Computed values

| compound | case | functional | remark | result |
|---|---|---|---|---|
| 4H-carborundum | sulfur–silicon complex (S_C–Si_C), 4H polytype, charge 0, on the C site with 4 Si at 1.88 to 1.90 Å and the C site with 4 Si at 1.89 Å, atom: Si with 4 Si at 2.14 to 2.16 Å, part of the defect | r²SCAN ΔSCF | such values missed their lab check; the frozen core may make Si's shifts 10 to 20% too large | Si 2p core-level binding energy shift relative to the average over Si sites in the perfect crystal -2.82 eV; initial-state Si 2p binding-energy shift with respect to the Si site average in the pristine crystal -2.52 eV; final-state contribution to the Si 2p core-level shift relative to the average over Si sites in the perfect crystal -0.30 eV |
| SiO2 (nitrided) on SiC (4H polytype, (11-20) plane) | Si atom (bonded to 1 H at 1.49 Å and 4 O at 1.67 to 1.75 Å; bonded to the added H; 3.5 Å into the amorphous SiO2 from the interface) at interstitial H (charge -1; 3.5 Å into the amorphous SiO2 from the interface) in a stack | r²SCAN ΔSCF on HSE06 geometries | atoms' shifts narrowly missed their lab check; one small model of the interface; the frozen core made Si's shifts 12% too large in test molecules | EB(Si 2p, with defect) − EB(Si 2p, same atom without defect) -2.26 eV |
| SiO2 on Si(001) | Si atom (bonded to 1 H at 1.45 Å, 1 O at 1.66 Å and 2 Si at 2.34 to 2.36 Å; bonded to the added H; 0.7 Å into the Si from the interface) at a regular Si-Si bond with added 2 H (charge 0; 1.2 Å into the amorphous SiO2 from the interface) in a stack | PBEsol ΔSCF on HSE06 geometries | atoms' shifts narrowly missed their lab check; one small model of the interface; the frozen core made Si's shifts 12% too large in test molecules | EB(Si 2p, with defect) − EB(Si 2p, same atom without defect) -0.09 eV; initial-state part of the defect-induced Si 2p BE shift (same atom, with vs. without the defect) -0.22 eV; Si 2p chemical shift due to final-state effects, relative to the same atom in the defect-free system 0.13 eV |
| HfO2/SiO2/Si0.75Ge0.25(001) (channel strained to Si) | Si atom (bonded to 1 H at 1.48 Å, 2 Si at 2.32 to 2.33 Å and 1 Ge at 2.38 Å; bonded to the added H; 1.6 Å into the Si0.75Ge0.25 from the Si0.75Ge0.25/SiO2 interface at the channel's upper face) at a Si vacancy with added 2 H (charge -1; spin moment 1 μB; 2.5 Å into the Si0.75Ge0.25 from the Si0.75Ge0.25/SiO2 interface at the channel's upper face) in a stack | r²SCAN ΔSCF on HSE06 geometries | atoms' shifts narrowly missed their lab check; one small model of the interface; the alloy is an ordered stand-in; the mean of any spin-split line; the frozen core made Si's shifts 12% too large in test molecules | EB(Si 2p, with defect) − EB(Si 2p, same atom without defect) -0.31 eV |